1. bond-cleaving attack of HF, accompanied by HCl, on the Si–N bond of the Si3N4 cluster model SiF3-NHSiH3 in water, 3 further explicit waters, etchant at 1 mol/L, its parts already together, associative path: PBE0-D3(BJ)/SMD//B3LYP-D4 (remark: this method missed its lab check) Gibbs free energy of association of the separated reactants into the reactant complex at 25 °C 20.3 kJ/mol, Gibbs energy of activation Δ‡G for TS1 measured from the isolated reactants (formation of the Si-F bond, 25 °C) 39.5 kJ/mol, G_rel of the 1st intermediate (adduct, T = 25 °C, referenced to separated reactants) 23.2 kJ/mol, relative Gibbs energy of the adduct INT2 (25 °C, separated reactants as zero) -20.7 kJ/mol, G_rel of TS3 (Si–O formation + H transfer, 25 °C, zero at isolated reactants) -11.1 kJ/mol, Gibbs energy of the third reaction intermediate (adduct) minus the summed Gibbs energies of the individual reactants at 25 °C -36.4 kJ/mol
2. aqueous cleavage of the Ge-Si bond of Ge(OSiH3)2(SiH3)-SiH3 (a cluster model of SiGe under its native oxide) by water, 3 further explicit waters, in pure water, direct path with no adduct: LC-ωPBE-D3(BJ)/SMD//B3LYP-D4 (remark: this method missed its lab check) Gibbs free energy of association of the separated reactants into the reactant complex at 25 °C 20.9 kJ/mol, relative free energy of the first TS at 25 °C (Ge–O formation, Ge–Si rupture and H transfer, separated reactants taken as zero) 166.0 kJ/mol, relative Gibbs energy ΔG of the intermediate (bond cleaved, incoming group bound to the central atom, 25 °C, separated reactants as zero) 162.3 kJ/mol, product-complex free energy at 25 °C, referenced to the free reactants -4.1 kJ/mol
3. the aqueous cleavage of the Si-N bond of SiF2-NH in the ring SiF2NH(SiH2NH)2 (a cluster model of silicon nitride) by HF with H3O⁺, 3 further explicit waters, etchant at 1 mol/L, its parts already together, associative path: ωB97M-V/SMD//B3LYP-D4 (remark: this method missed its lab check) Gibbs free energy of association of the separated reactants into the reactant complex at 25 °C 29.2 kJ/mol, G_rel of the 1st intermediate (adduct, T = 25 °C, referenced to separated reactants) 6.6 kJ/mol, free energy of the second transition state (2 hydrogen transfers) with respect to the isolated reactants at 25 °C 22.0 kJ/mol, relative Gibbs energy of the adduct INT2 (25 °C, separated reactants as zero) -16.1 kJ/mol, relative Gibbs energy of TS3 (Si-N scission, 25 °C, separated reactants = 0) -8.1 kJ/mol, product-complex free energy at 25 °C, referenced to the free reactants -88.2 kJ/mol
4. Si-H bond cleavage in Si(GeH3)(SiH3)(OH)-H (SiGe cluster model) by aqueous HF2⁻, 3 further explicit waters, etchant at 1 mol/L, associative path: PBE0-D3(BJ)/SMD//B3LYP-D4 (remark: this method missed its lab check) Gibbs free energy of association of the separated reactants into the reactant complex at 25 °C 18.0 kJ/mol, Gibbs energy of activation Δ‡G for TS1 measured from the isolated reactants (formation of the Si-F bond, 25 °C) 52.9 kJ/mol, Gibbs free energy change for forming the intermediate adduct from the separated reactants at 25 °C 39.6 kJ/mol, Gibbs free energy of TS2 (Si–H bond cleavage with H transfer) relative to the separated reactants at 25 °C 50.5 kJ/mol, product-complex free energy at 25 °C, referenced to the free reactants -53.6 kJ/mol
5. the aqueous cleavage of the Si-O bond of Si(OH)3-OSiH3 (a cluster model of SiO2) by water, 6 further explicit waters, in pure water, associative path: ωB97M-V/SMD//B3LYP-D4 (remark: this method missed its lab check) Gibbs free energy of association of the separated reactants into the reactant complex at 25 °C 9.3 kJ/mol, G_rel of the 1st intermediate (adduct, T = 25 °C, referenced to separated reactants) 78.0 kJ/mol, relative Gibbs energy of the adduct INT2 (25 °C, separated reactants as zero) 71.6 kJ/mol, product-complex free energy at 25 °C, referenced to the free reactants 23.7 kJ/mol
6. Si–O bond cleavage in the silicon oxynitride cluster model Si(NH2)(OH)2-OSiH3 by F⁻ in aqueous solution, 3 further explicit waters, etchant at 1 mol/L, associative path: ωB97M-V/C-PCM//B3LYP-D4 (remark: this method missed its lab check) Gibbs free energy of association of the separated reactants into the reactant complex at 25 °C 10.8 kJ/mol, Gibbs energy of activation Δ‡G for TS1 measured from the isolated reactants (formation of the Si-F bond, 25 °C) 39.0 kJ/mol, Gibbs free energy change for forming the intermediate adduct from the separated reactants at 25 °C 20.6 kJ/mol, Gibbs free energy change ΔG on going from the separated reactants to the second TS (Si–O scission) at 25 °C 58.5 kJ/mol, product-complex free energy at 25 °C, referenced to the free reactants 12.6 kJ/mol
7. In-O bond breaking by HF(aq) in In2O3 modeled as an InF2(H2O)-OIn(OH)2(H2O) cluster, 3 further explicit waters, etchant at 1 mol/L, a path on which the metal first binds the new group: PBE0-D3(BJ)/SMD//B3LYP-D4 (remark: this method missed its lab check; includes the metal's uptake of water; the metal may hold too few waters; forms with a further bridge, which can be much lower, were left out) Gibbs free energy of association of the separated reactants into the reactant complex at 25 °C -55.8 kJ/mol, Gibbs energy of activation Δ‡G for TS1 measured from the isolated reactants (formation of the In-F bond, 25 °C) -35.9 kJ/mol, Gibbs energy with respect to the infinitely separated reactants of the intermediate with the bond intact and a new group other than water coordinated to the metal at 25 °C -83.7 kJ/mol, relative Gibbs energy of TS2 (In-O cleavage and H transfer, 25 °C, separated reactants = 0) -40.9 kJ/mol, product-complex free energy at 25 °C, referenced to the free reactants -51.1 kJ/mol
8. the aqueous cleavage of the Si-Ge bond of Si(GeH3)2(OH)-GeH3 (a cluster model of SiGe) by F⁻, 3 further explicit waters, etchant at 1 mol/L, associative path: r2SCAN-D4/SMD//B3LYP-D4 (remark: this method missed its lab check) Gibbs free energy of association of the separated reactants into the reactant complex at 25 °C 14.7 kJ/mol, Gibbs energy of activation Δ‡G for TS1 measured from the isolated reactants (formation of the Si-F bond, 25 °C) 42.7 kJ/mol, G_rel of the 1st intermediate (adduct, T = 25 °C, referenced to separated reactants) 30.4 kJ/mol, relative Gibbs energy ΔG of INT2 (bond cleaved, incoming group bound to the central atom, 25 °C, separated reactants as zero) 41.7 kJ/mol, Gibbs free energy of TS3 (H transfer) relative to the separated reactants at 25 °C 29.4 kJ/mol, product-complex free energy at 25 °C, referenced to the free reactants -40.5 kJ/mol
9. aqueous hydrolysis of the silicon–nitrogen bond by H2O in silicon nitride modeled as the Si(NH2)2F-NHSiH3 cluster, no further explicit waters, etchant at 1 mol/L, associative path: LC-ωPBE-D3(BJ)/SMD//B3LYP-D4 (remark: this method missed its lab check) Gibbs free energy of association of the separated reactants into the reactant complex at 25 °C 9.8 kJ/mol, ΔG_TS1 referenced to the separate reactants (Si–O bond making and H transfer, T = 25 °C) 86.1 kJ/mol, G_rel of the 1st intermediate (adduct, T = 25 °C, referenced to separated reactants) -30.8 kJ/mol, ΔG of TS2 vs. separated reactants (H transfer, 25 °C) 83.1 kJ/mol, relative Gibbs energy of the adduct INT2 (25 °C, separated reactants as zero) 35.9 kJ/mol, relative Gibbs energy of TS3 (Si-N scission, 25 °C, separated reactants = 0) 43.4 kJ/mol
10. Ge–H bond cleavage by F⁻ in the germanium cluster model Ge(GeH3)3–H in aqueous solution, 3 further explicit waters, etchant at 1 mol/L, direct path with no adduct: ωB97M-V/C-PCM//B3LYP-D4 (remark: this method missed its lab check) Gibbs free energy of association of the separated reactants into the reactant complex at 25 °C 46.2 kJ/mol, free energy barrier measured from the isolated reactants at 25 °C for forming Ge–F and breaking Ge–H with H transfer 177.0 kJ/mol, product-complex free energy at 25 °C, referenced to the free reactants 62.4 kJ/mol
11. the aqueous cleavage of the Ge-Si bond of GeF3-SiH3 (a cluster model of SiGe) by HF, 3 further explicit waters, etchant at 1 mol/L, associative path: r2SCAN-D4/SMD//B3LYP-D4 (remark: this method missed its lab check) Gibbs free energy of association of the separated reactants into the reactant complex at 25 °C 13.9 kJ/mol, ΔG_TS1 referenced to the separate reactants (Ge–F bond making and H transfer, T = 25 °C) 12.7 kJ/mol, Gibbs free energy change for forming the intermediate adduct from the separated reactants at 25 °C -0.8 kJ/mol, Gibbs energy of the second transition state relative to the separated reactants (Ge-O forms, Ge-Si breaks and H transfer, 25 °C) 150.1 kJ/mol, product-complex free energy at 25 °C, referenced to the free reactants -25.4 kJ/mol
12. aqueous oxidation of the Si-Si bond of Si(OH)-Si across the dimer of a nine-atom cage cut from Si(100) and capped with H (a cluster model of silicon) by H2O2, 3 further explicit waters, etchant at 1 mol/L, multistep oxidation: r2SCAN-D4/SMD//B3LYP-D4 (remark: this method missed its lab check) Gibbs free energy of association of the separated reactants into the reactant complex at 25 °C 16.8 kJ/mol, Gibbs free energy change for forming the intermediate adduct from the separated reactants at 25 °C 60.7 kJ/mol, Gibbs free energy of TS2 (Si–O bond formation, Si–Si and O–O bond cleavage, 2 H transfers) relative to the separated reactants at 25 °C 48.5 kJ/mol, product-complex free energy at 25 °C, referenced to the free reactants -482.7 kJ/mol
13. aqueous cleavage of the Ga-O bond of Ga(OH)2(H2O)-OZn(OH)(H2O)2 (a cluster model of an oxide of In, Ga, Zn or Sn, such as IGZO or ITO) by HF2⁻, 3 further explicit waters, etchant at 1 mol/L, a path on which the metal first binds the new group: ωB97M-V/C-PCM//B3LYP-D4 (remark: this method missed its lab check; includes the metal's uptake of water; the metal may hold too few waters; forms with a further bridge, which can be much lower, were left out) Gibbs free energy of association of the separated reactants into the reactant complex at 25 °C -26.0 kJ/mol, Gibbs energy of activation Δ‡G for TS1 measured from the isolated reactants (formation of the Ga-F bond, 25 °C) -12.8 kJ/mol, Gibbs energy with respect to the infinitely separated reactants of the intermediate with the bond intact and a new group other than water coordinated to the metal at 25 °C -20.6 kJ/mol, Gibbs free energy change ΔG on going from the separated reactants to the second TS (Ga–O scission) at 25 °C -4.6 kJ/mol, product-complex free energy at 25 °C, referenced to the free reactants -11.9 kJ/mol
14. the aqueous cleavage of the Si-N bond of Si(NH2)F2-NH2 (a cluster model of silicon nitride) by acid hydrolysis with H3O⁺, 3 further explicit waters, etchant at 1 mol/L, associative path: ωB97M-V/SMD//B3LYP-D4 (remark: this method missed its lab check) Gibbs free energy of association of the separated reactants into the reactant complex at 25 °C 31.8 kJ/mol, G_rel of the 1st intermediate (adduct, T = 25 °C, referenced to separated reactants) -15.4 kJ/mol, ΔG of TS2 vs. separated reactants (H transfer, 25 °C) -15.3 kJ/mol, relative Gibbs energy of the adduct INT2 (25 °C, separated reactants as zero) -21.9 kJ/mol, Gibbs energy of the third reaction intermediate (adduct) minus the summed Gibbs energies of the individual reactants at 25 °C -22.9 kJ/mol, Gibbs free energy change from the separated reactants to the fourth intermediate (an adduct) at 25 °C -69.8 kJ/mol
15. aqueous cleavage of the Zn-O bond of Zn(OH)(H2O)2-OZn(OH)(H2O)2 (a cluster model of an oxide of In, Ga, Zn or Sn, such as IGZO or ITO) by water, 3 further explicit waters, in pure water, hydrolysis: ωB97M-V/SMD//B3LYP-D4 (remark: this method missed its lab check; includes the metal's uptake of water; the metal may hold too few waters; forms with a further bridge, which can be much lower, were left out) Gibbs free energy of association of the separated reactants into the reactant complex at 25 °C -8.4 kJ/mol, free energy barrier to Zn–O bond breaking measured from the isolated reactants at 25 °C 25.1 kJ/mol, product-complex free energy at 25 °C, referenced to the free reactants 3.2 kJ/mol
16. wet-etch step in which aqueous OH⁻ breaks the Si-O bond of the SiO2 cluster model Si(OSiH3)F2-OSiH3, 3 further explicit waters, etchant at 1 mol/L, associative path: LC-ωPBE-D3(BJ)/SMD//B3LYP-D4 (remark: this method missed its lab check) Gibbs free energy of association of the separated reactants into the reactant complex at 25 °C 38.0 kJ/mol, ΔG_TS1 referenced to the separate reactants (Si–O bond making and H transfer, T = 25 °C) 43.3 kJ/mol, Gibbs free energy change for forming the intermediate adduct from the separated reactants at 25 °C -51.4 kJ/mol, Gibbs free energy change ΔG on going from the separated reactants to the second TS (Si–O scission) at 25 °C 16.6 kJ/mol, product-complex free energy at 25 °C, referenced to the free reactants -38.1 kJ/mol